formula & system & theory & remark & result & experiment \\
\hline
N on O's site in amorphous In-Ga-Zn oxide (In:Ga:Zn = 3:2:1) & at an O site originally bonded to Ga at 1.88 Å, Ga at 1.89 Å, In at 2.25 Å, In at 2.29 Å & DFT-HSE06 & a learned potential made the glass; not checked against measurements, and a related check on crystals missed; one site in one model & (+1/−1) defect level above the top of the valence band 1.57 eV & - \\
CH$_{3}$CH$_{2}$CH$_{2}$C_ad → CH$_{3}$CH$_{2}$CHC_ad + H_ad on Al-terminated γ-TiAl (110) & - & rev-vdW-DF2 & not checked against measurements & reaction energy for separately adsorbed reactants and products -0.05 eV & - \\
gas-phase reaction Al(CH3)3 + Si(OH)(NH2)3 → Al(OSi(NH2)3)(CH3)2 + CH4 & second reactant: a molecular model of a silanol on nitride; surface modeled: silicon nitride & r2SCAN-D4//ωB97X-D3(BJ) & not checked against measurements; the new group bends back onto the metal, which a surface may not allow & ΔH$_{rxn}$ at 298 K -214.6 kJ/mol & - \\
a-SiO$_{2}$ with an OH site density of 4.1 sites/nm² & reaction O-H* + Ru(chd)(CO)3 → O-Ru(CO)3(chd·H)* (Ru(chd)(CO)3 = tricarbonyl(1,3-cyclohexadiene)ruthenium) at a full inhibitor layer of acetic acid (bound by AcOH + OH* → C2H3O2* + H2O; 3.4 per nm²), less one molecule per cell,, 1.45 nm² cell & rev-vdW-DF2//r2SCAN+rVV10 & not checked against measurements; an unconfirmed saddle; one patch of a glass that a learned potential made; the slab has a lower form & apparent activation energy relative to the separated reactants 0.91 eV; reaction barrier from the adsorbed state 1.47 eV; shift of the transition-state energy by the inhibitor, inhibited less uninhibited surface, each at its best site 0.95 eV & - \\
gaseous SnEt & name: ethyltin & ωB97M-V//ωB97X-D3(BJ) & - & Sn 5p contribution to the orbital occupied by the extra electron at the optimized anion geometry 98 %; root-mean-square radius of the excess electron's orbital at the optimized anion geometry 2.2 Å & - \\
a-HfO$_{2}$ with an OH site density of 6.7 sites/nm² & inhibitor layer of ethanethiol (bound by EtSH + OH* → C2H5S* + H2O), 1.19 nm² cell & HSE06-D3(BJ)//r2SCAN+rVV10 & r2SCAN+rVV10 missed its lab check on layers' densities and losses; one patch of a glass that a learned potential made & incremental reaction energy per molecule from 0 to 0.8 molecules per nm² -0.23 eV; incremental reaction energy per molecule from 0.8 to 1.7 molecules per nm² -0.22 eV; incremental reaction energy per molecule from 1.7 to 2.5 molecules per nm² -0.25 eV; incremental reaction energy per molecule from 2.5 to 3.3 molecules per nm² -0.06 eV; incremental reaction energy per molecule from 3.3 to 4.2 molecules per nm² 0.35 eV & - \\
cubic gallium phosphide & Cu on the Ga site & DD-RSH-CAM & may be too deep; less sure for a partly filled d or f shell; this method missed its lab check & acceptor ionization energy (0/−1) 0.34 eV; (0/−1) defect level below the bottom of the conduction band 1.97 eV; (−1/−2) defect level above the top of the valence band 1.26 eV; (−1/−2) defect level below the bottom of the conduction band 1.06 eV & GaP (F-43m): defect level above the valence band 650 meV, or 0.65 eV (for Cu, acceptor, photoconductivity); GaP (zincblende, F-43m): defect level above the valence band 0.54 eV (for Cu, deep acceptor) \\
amorphous Si3N4 with 4.3 NH2 and 4.3 NH per nm² & O atom (bonded to N and Si of the surface) of adsorbed atomic O, coverage 0.86 per nm² & r2SCAN ΔSCF on r2SCAN+rVV10 geometries & not checked against measurements; one small patch, and a learned potential made the glass; the surface is metastable, as it has a lower form; a bond of the surface opens; less sure, as electrons probably drifted into a level that the hole pulls down & XPS chemical shift of O 1s vs. O bonded to 2 H in H$_{2}$O(g) -4.04 eV; O 1s core-level shift minus its initial-state part, relative to O bonded to 2 H in gas-phase H$_{2}$O -3.45 eV & - \\
CH$_{3}$CH(ads) → CH$_{3}$C(ads) + H(ads) on HfSi(210) (Si termination, b < c < a setting) & - & r2SCAN+rVV10//rev-vdW-DF2 & not checked against measurements & reaction energy for separately adsorbed reactants and products 0.44 eV & - \\
adsorbate-free Al(111) & Zr atom (bonded to 4 Cl, and to 4 Al of the surface) of intact adsorbed ZrCl4, coverage 0.91 per nm² & r2SCAN ΔSCF on r2SCAN+rVV10 geometries & not checked against measurements; less sure for a transition metal in a compound & work-function-corrected Zr 3d5/2 binding energy shift vs. Zr with 4 bonded Cl neighbours in ZrCl$_{4}$ vapour (Φ of the adsorbate-free surface added) -4.93 eV; initial-state contribution to ΔCEBE(Zr 3d5/2) w.r.t. Zr bonded to 4 Cl in an isolated ZrCl$_{4}$ molecule, with the work function φ of the adsorbate-free slab added -1.48 eV; core-hole screening part of ΔE$_{B}$(Zr 3d5/2) relative to Zr coordinated by 4 Cl in ZrCl$_{4}$(g), with the adsorbate-free work function Φ added -3.45 eV & - \\
first transition state in the aqueous cleavage of the Si-C bond of Si(CH2SiH3)2(OH)-CH2SiH3 (a cluster model of SiC or SiCO) by HF & 3 further explicit waters, etchant at 1 mol/L, dissociative path; at this point: H transfer & B3LYP-D4/C-PCM & - & r(Si–C_leaving) 1.977 Å; modulus of the imaginary frequency ω$_{i}$ 855 1/cm & - \\
sinoite (disilicon dinitride oxide) & oxygen divacancy, in its lowest form at each charge & DD-r2SCAN & not checked against measurements & V$_{rel}$ (q = -1, E$_{F}$ = VBM) -14.2 Å3; relaxation volume of the defect with charge -1, electron chemical potential at the CBM -24.3 Å3 & - \\